Compound, System, Theory, Remark, Result
bare W(110) surface, "reaction C11H26NSi* + H2O → C11H27NSi + OH* at a full inhibitor layer of (dimethylamino)dimethyl(octyl)silane (bound by SiMe2(nOct)(NMe2) → SiC11H26N* + CH3*; 1.3 per nm²), surface cell area 1.48 nm²", r2SCAN+rVV10, crowded by its periodic images, dTS(H–Si) of the bond formed in the reaction 2.20 Å; O–H separation at the saddle point for the bond that breaks 1.24 Å; lower limit on the imaginary-mode wavenumber at the TS 1323 cm^-1
Si0.5Ge0.5(100)-(2×1):H (1 H per dimer atom), "reaction Ge-H* + Si3H8 → Ge-SiH2(SiH3)* + SiH4, surface cell area 1.22 nm²", r2SCAN+rVV10, one random arrangement of the alloy, dTS(H–Si) of the bond formed in the reaction 1.62 Å; dTS(Si–Ge) of the bond formed in the reaction 3.48 Å; Ge–H separation at the saddle point for the bond that breaks 2.30 Å; transition-state distance of the cleaved Si-Si bond 2.75 Å; lower limit on the imaginary-mode wavenumber at the TS 448 cm^-1